| crystal | case | theory | remark | result |
|---|---|---|---|---|
| 4-atom Cu cluster on hydroxylated monoclinic HfO2(-111), with 2.3 terminal OH and 2.3 bridging OH per nm² | most favorable adsorption geometry found, cluster unreacted with the surface | rev-vdW-DF2 | the same calculation in r2SCAN+rVV10 missed its lab check | binding energy per atom against isolated adatoms (positive if bound) 1.29 eV; energy to detach one atom as an isolated adatom 2.19 eV; energy per atom relative to the bulk metal 1.24 eV; binding energy per atom against free atoms (positive if bound) 2.36 eV; energy to split into adsorbed clusters of 2 and 2 atoms 0.83 eV |
| a 4-layer stack of BN in Ab Bc Cb Ba stacking | sites lettered from the bottom, anions in capitals | rev-vdW-DF2 | not checked against measurements | lattice constant (fixed at the lone layer's) 2.509 Å; interlayer binding energy (per interface) 21.08 meV/Å²; electrostatic potential step (vacuum above minus below) 276.2 mV; out-of-plane 2D polarization (positive upward) 2.446 pC/m |